Calculated properties

Crystal & System & Functional & Remark & Result \\
\hline
otherwise H-covered 4H-SiC(000-1) with bilayer steps & reaction SiH3Cl(g) → SiH3* + Cl* (dissociative adsorption; SiH3 goes to the C atom and Cl to the Si atom) at an atom of a step's edge and a top atom bonded to it (bare Si and bare C), 2.62 nm² cell & r2SCAN+rVV10 & - & zero-point correction to E$_{ads}$ before reaction 0.02 eV; ZPE correction to the reaction energy, separated reactants → product 0.07 eV \\
Se-site Br in free-standing InSe single layer & - & rev-vdW-DF2 & depends on the cell's size; not checked against measurements & neutral-defect formation energy with μ_Br and μ_Se from solid Br and solid Se 0.57 eV \\
gas-phase dissociative electron attachment e⁻ + GeMe3(OH) → GeMe3⁻ + OH & - & PBE0-D3(BJ)//ωB97X-D3(BJ) & not checked against measurements & E$_{th}$ (thermochemical, 0 K) 3.30 eV \\
gaseous MnH(CO)3⁻ & doublet, anion of: tricarbonylhydridomanganese & ωB97X-D3(BJ) & - & lowest integrated Hirshfeld spin density on a single carbonyl ligand -0.40; highest CO ligand spin population (Hirshfeld) -0.20 \\